RPBE//r2SCAN+rVV10 gives the etch step (*Si)SiH2(OH) + HCl(g) → *SiH + SiH2Cl(OH)(g) (HCl breaking the last Si-Si back bond) on H-terminated Si(111) (one H per surface Si atom) (A_cell = 1.15 nm²) (remark: not checked against measurements) an energy change on adsorption of the intact reactant (negative if bound) of -0.05 eV, an E_rxn (non-interacting products minus non-interacting reactants) of -0.98 eV, a final-state energy relative to the separated reactants (products still adsorbed) of -0.84 eV and a desorption energy of the gas-phase product of -0.13 eV.
harmonic transition-state theory on RPBE//rev-vdW-DF2 predicts that NHN(ads) → N₂(ads) + H(ads) on the Ir(211) surface has a base-10 logarithm of the forward reaction rate constant in s⁻¹ at 200 °C of 4.7, a base-10 logarithm of the forward reaction rate constant in s⁻¹ at 300 °C of 6.2, a base-10 logarithm of the forward reaction rate constant in s⁻¹ at 400 °C of 7.3 and a common logarithm of the rate constant of the back reaction in s⁻¹ per site, at 300 °C and unit coverages of -5.7.
r2SCAN+rVV10 predicts that HfO₂:Al (tetragonal P42/nmc, 12.5 cat.% Al, compensating V_O at 3.12% of O sites, dopants sequentially filling adjacent cation planes ⊥ polar-phase c axis) (relaxed lattice, Hf₂₈Al₄O₆₂ simulation cell) (remark: the tetragonal cell is distorted, and is tetragonal only on average) has an average dynamical charge of Al, Born (transverse) of 3.16 e, an average dynamical charge of Hf, Born (transverse) of 5.07 e and an average dynamical charge of O, Born (transverse) of -2.49 e.
transition-state theory on r2SCAN+rVV10 gives HfCl4 adsorbed on a full inhibitor layer of iodoethane (bound by EtI → C2H4* + I* + ½ H2; 2.5 per nm²) on clean Ru(0001) surface (in-plane cell area 1.57 nm²) (remark: not checked against measurements; the inhibitors move aside, over an unknown barrier; with estimated vibrations) an Arrhenius activation energy E_a,des for desorption of the intact molecule, T = 250 °C of 0.52 eV, a lg(A/s⁻¹) for desorption of the undissociated molecule, T = 250 °C of 17.6, a log10 of the rate coefficient for molecular desorption in s⁻¹ at 150 °C of 11.4 and a log10 of the rate coefficient for molecular desorption in s⁻¹ at 250 °C of 12.6.
PBE0-D3(BJ)//ωB97X-D3(BJ) predicts that the gas-phase dissociative ionization e⁻ + Hthd → (CH3)3CC(OH)CHCO + tBu⁺ + 2 e⁻ (parent molecule: 2,2,6,6-tetramethyl-3,5-heptanedione (enol)) has a thermochemical threshold E_th(0 K) of 10.15 eV.
harmonic transition-state theory on optB88-vdW//rev-vdW-DF2 predicts that the reaction Mo(CH3)Cp2Cl* → MoCp2Cl* + CH3* on Mo(110) (remark: the same calculation in rev-vdW-DF2 missed its lab check on barriers; the barrier may be far too high, as the path may not begin at the reactant's lowest pose; no saddle was found on the path) has a base-10 logarithm of the forward reaction rate constant in s⁻¹ at 200 °C of 8.0, a base-10 logarithm of the forward reaction rate constant in s⁻¹ at 300 °C of 8.9, a base-10 logarithm of the forward reaction rate constant in s⁻¹ at 400 °C of 9.4 and a common logarithm of the rate constant of the back reaction in s⁻¹ per site, at 300 °C and unit coverages of 6.5.
a collision-limit estimate on PBE0-D3(BJ) gives the gas-phase reaction TaCl5(SMe2) → TaCl5 + Me2S (remark: not checked against measurements) an upper bound on log10(k∞/s⁻¹) at 200 °C of 8.2, an upper bound on log10(k∞/s⁻¹) at 300 °C of 9.9 and an upper bound on log10(k∞/s⁻¹) at 400 °C of 11.1.
RPBE gives Nb at the Mo/TaN coincidence phase boundary, (110) plane of Mo against the Ta-terminated (0001) plane of WC-type TaN (1.05 nm² of interface per solute atom, surface cell ratio 15:14, relative rotation 0.4°, residual TaN strain 1.4% / -0.7%) (remark: not checked against measurements; an idealized interface, with no sites tried inside the TaN) a segregation energy at the most stable site, relative to a substitutional site in bulk Mo (negative = favorable segregation) of 0.04 eV.
r2SCAN+rVV10 gives zinc blende AlN with Ca on 16.7% of the cation sites and Ta on 8.33% of the cation sites (stress-free, one quasi-random Al36Ca8Ta4N48 cell) (remark: the same calculation in HSE06 missed its lab check) a calculated band gap (counting any defect levels) of 1.0 eV.
HISS gives near-interface oxygen vacancy in a-Al₂O₃/a-InGaZn₄O₇ (site in the amorphous InGaZn₄O₇ film, 3.8 Å off interface 2, bonds to 1 gallium, 1 indium and 1 zinc) (remark: one site in one model; shallow levels aren't counted; the defect moves or rebonds away from this site; a nearby site is lower; a lower state of another sort isn't counted; a lower structure may be missing) a thermodynamically stable charge state with E_F at the valence band maximum of amorphous InGaZn₄O₇ of 2 e and an equilibrium defect charge in the n-type limit, E_F = E_C of amorphous InGaZn₄O₇ of 0.00 e.
r2SCAN-D4//PBE0-D3(BJ) gives the gas-phase reaction GaH2(iBu) → GaH2 + iBu (remark: not checked against measurements) an enthalpy of bond dissociation at 298 K of 276.8 kJ mol⁻¹.
RPBE//rev-vdW-DF2 predicts that the reaction Al(CH3)2ClI* → Al(CH3)ClI* + CH3* on Al-terminated Al3Ti(110) (remark: further bonds break past the saddle) has a reaction barrier measured from the adsorbed reactant of 0.99 eV.
rev-vdW-DF2 gives the surface reaction Al(CH₃)₃(ads) + ScBr₃(ads) → Al(CH₃)₃Br(ads) + ScBr₂(ads) on Al/Sc-terminated Al₃Sc(111) (remark: the saddle is only one stage's, and another may be higher; DFT didn't follow the whole path) a stretched Sc-Br bond length in the TS geometry (bond breaking) of 2.75 Å, an Al-Br bond length in the transition state (forming bond) of 3.45 Å, a magnitude of the imaginary vibrational wavenumber at the saddle point, slab kept rigid of 39 cm⁻¹, a net Bader charge of the adsorbate at the transition state of -0.62 e and an E_ZPE(TS) − E_ZPE(IS) of 0.01 eV.
DD-r2SCAN gives a Cu dopant on a Si site in α-quartz SiO₂ (total spin moment of 4 μB in the +1 charge state and 3 μB in the 0 charge state) (remark: the same atoms are lower as another defect) a mass-weighted displacement ΔQ between charge states +1 and 0 of 4.19 amu^½ Å and a ΔR_max between charge states +1 and 0 of 0.31 Å.
HSE06 (partly with r2SCAN force constants) + T-matrix and Boltzmann transport predicts that a Zn dopant on a Si site in 4H-SiC (4H structure, h site of the Si sublattice, defect charge -2, 1 × 10^20 defects per cm³, scattering by free carriers omitted, mean over directions) (remark: the same calculation in r2SCAN missed its lab check on dopants that give free carriers; from a small supercell, whose images affect the defect strongly) has a lattice thermal conductivity at room temperature with defect scattering from the mass difference only of 265 W/(m K).
ωB97X-D3(BJ) gives gaseous AlMe2(GeH3)⁺ (doublet, cation of: (germyl)dimethylaluminium) a vibrational zero-point energy of 2.549 eV.
r²SCAN predicts that As on Se's site at the intrinsic stacking fault on (111) in ZnSe [F-43m] (charge -1) (remark: not checked against measurements) has a dopant segregation energy at the site closest to the fault plane, taken from the side of the polar fault with the lower dopant energy, negative values meaning segregation is favored of 0.024 eV and a minimum segregation energy over sites near the planar fault, for the side of the polar fault on which the defect has the lower energy, negative if bound to the fault of 0.005 eV.
ωB97M-V//ωB97X-D3(BJ) gives the gas-phase dissociation SnH2Me⁺ → SnHMe⁺ (rearranged) + H (remark: not checked against measurements) a fragmentation energy at 0 K of 2.07 eV.
ωB97M-V//ωB97X-D3(BJ) gives the gas-phase dissociative ionization e⁻ + SiCpF → SiF + Cp⁺ + 2 e⁻ (remark: not checked against measurements) a thermochemical threshold E_th(0 K) of 11.67 eV.
transition-state theory with Eckart tunneling on PBE0-D3(BJ)//ωB97X-D3(BJ) gives the gas-phase addition of HCl to WO₂Cl₂ to form WO(OH)Cl₃ (remark: not checked against measurements; part of the path wasn't followed, so the barrier may be higher; may be far slower at low pressure) a log₁₀ of the rate coefficient in cm³ molecule⁻¹ s⁻¹ at 100 °C in the high-pressure limit of -17.3, a log₁₀ of the rate coefficient in cm³ molecule⁻¹ s⁻¹ at 200 °C in the high-pressure limit of -16.5, a log₁₀ of the rate coefficient in cm³ molecule⁻¹ s⁻¹ at 300 °C in the high-pressure limit of -15.9 and a log₁₀ of the rate coefficient in cm³ molecule⁻¹ s⁻¹ at 400 °C in the high-pressure limit of -15.5.
rev-vdW-DF2//r2SCAN+rVV10 gives the reaction O-H* + AlMe2(OiPr) → O-AlMe2* + iPrOH (AlMe2(OiPr) = isopropoxodimethylaluminium) on amorphous HfO2 with 6.7 OH per nm² (1.19 nm² cell) (remark: not checked against measurements; one patch of a glass that a learned potential made) a final-state energy with products adsorbed, relative to reactants at infinite separation of -2.01 eV, a reaction energy to the fully separated products, referenced to the separated reactants of -1.48 eV and a by-product desorption energy of 0.53 eV.
ωB97X-D3(BJ) predicts that the transition state for the gas-phase ligand-exchange reaction CuCl + Si₂H₆ → CuH + SiH₃SiH₂Cl (S = 0 pathway) has a length of the Cu-Cl bond being cleaved of 2.10 Å, a Mayer bond index of the breaking Cu···Cl bond of 0.81, a length of the Si-H bond being cleaved of 2.62 Å, a Mayer bond index of the breaking Si···H bond of 0.10, a Cu-H distance (forming bond) of 1.49 Å and a Mayer bond order (MBO) of the Cu–H bond being formed of 0.81.
PBE0-D3(BJ)//ωB97X-D3(BJ) gives the gas-phase dissociative electron attachment e⁻ + Ta(NtBu)Cl3 → TaCl3 + NtBu⁻ (remark: not checked against measurements; a ground state's spin is unsure) a thermochemical threshold E_th(0 K) of 5.97 eV.
r2SCAN ΔSCF predicts that the O atom (of those within 4 Å) whose 1s level changes most at interstitial H (charge -1) in amorphous ternary oxide containing gallium and zinc in a mole ratio of 2 to 1 (remark: not checked against measurements; a learned potential made the glass; most sites include a lasting rearrangement of the glass; most sites probably have a lower form) has a 1σ width of the O 1s core-level shift (CLS) distribution for 6 sites of 0.58 eV.
scalar-relativistic r2SCAN gives an isolated pair of neutral H and Ag atoms (lowest electronic state found, spin-unrestricted) a N_α − N_β at R = 0.25 Å of 0.00, a N_α − N_β at R = 0.3 Å of 0.00, a N_α − N_β at R = 0.35 Å of 0.00, a N_α − N_β at R = 0.4 Å of 0.00, a N_α − N_β at R = 0.45 Å of 0.00 and a N_α − N_β at R = 0.5 Å of 0.00.
a mean-field microkinetic model on RPBE//rev-vdW-DF2 (worse than guessing on published processes) predicts that thermal Rh ALD on Rh(111) (Rh(Me-amd)(CO)₂ + B₂H₆) (doses: 10 Pa for 2 s then 100 Pa for 10 s, with 5 s purges, Me-amd: N,N'-dimethylacetamidinate) (remark: this model missed its lab check; the model has no sink for the precursor's carbon, so any that stays limits growth; saturation is unsure, as dense layers rebuild the surface; self-limited growth, with solid B favoured; growth that counts as self-limited may still rise with the dose) has a net growth per cycle (GPC) of Rh at 200 °C of 6.2 atoms/nm², a net growth per cycle (GPC) of Rh at 300 °C of 2.6 atoms/nm² and a net growth per cycle (GPC) of Rh at 400 °C of 3.3 atoms/nm².
r2SCAN+rVV10 with PBEsol's Born charges and ε∞ gives perovskite-type SrHfO₃ co-doped on the O sublattice with 1 N and 1 F per 8 formula units (lowest-energy configuration found, zero stress, space group P1, pseudocubic axes a ≤ b ≤ c, single-domain response at 0 K and constant strain) (remark: not checked against measurements) a ΔD/(ε_0 ΔE) along c between E = ±1 MV/cm of 27.2, a dielectric polarization induced by a c-axis bias of 1 MV/cm of the stiffer polarity of 2.32 μC cm⁻², a volumetric energy density stored at a c-axis bias of 1 MV/cm of the stiffer polarity of 1.15 J/cm³, a field-induced polarization at 1 MV/cm along c (softer field polarity) of 2.32 μC cm⁻² and a stored energy density W at E = 1 MV/cm (E ∥ c, softer sense) of 1.16 J/cm³.
PBEsol gives La-doped wurtzite Ga₀.₇₅Sc₀.₂₅N with La on 2.08% of cation sites (zero stress, one Ga₃₅Sc₁₂LaN₄₈ SQS supercell, best unconstrained minimum-energy path found for switching 48 f.u.) (remark: not checked against measurements) an activation barrier for ferroelectric switching of 89.2 meV per formula unit.
ωB97M-V//r2SCAN+rVV10 predicts that Mo(CO)6 adsorbed on a full inhibitor layer of CF3COOH (bound by CF3COOH + NH2* → C2O2F3* + NH3; 3.4 per nm²), less one molecule per cell, on amorphous Si3N4 with 4.3 NH2 and 4.3 NH per nm² (1.16 nm² cell) (remark: not checked against measurements; one patch of a glass that a learned potential made; the slab has a lower form) has an energy of molecular adsorption, with negative values meaning bound of -0.72 eV.
r²SCAN predicts that Ta substituting for Ru in amorphous Ru₅₀Ta₅₀ (unweighted average over sites) (remark: not checked against measurements; a learned potential made the glass; only 2 sites gave a value) has an energy of substitution with Ta and Ru chemical potentials taken from the bulk elements of 0.47 eV.
r²SCAN gives interstitial H in amorphous In-Ga-Zn oxide (In:Ga:Zn = 10:1:1) (charge -1, as a hydroxyl whose O is bonded to Ga at 1.95 Å, In at 2.40 Å, In at 2.58 Å, with the next O 1.92 Å from H) (remark: a learned potential made the glass; this method's wavenumbers just missed their lab check) an O-H stretching vibration wavenumber without anharmonic correction of 3298 cm⁻¹, an O–H bond distance of 0.989 Å and a Bader net charge on hydrogen of 0.61 e.
HSE06 gives an As dopant on an O site in monoclinic ZrO₂ [P2₁/c] (charge 0, spin 1/2, on the O site with 3 Zr at a mean 2.09 Å, about C1 symmetry, nucleus: O with 4 Zr at 2.14 to 2.36 Å, 3.02 Å from the atom with the most spin) (remark: this charge is never the stable one) a ¹⁷O principal hyperfine coupling constant (smallest in magnitude) of -11.5 MHz, a principal component of A(¹⁷O) with the second-largest magnitude of -11.7 MHz, a ¹⁷O principal hyperfine coupling constant (largest in magnitude) of -21.2 MHz and a core correction A_1c to the ¹⁷O Fermi-contact hyperfine coupling of 2.37 MHz.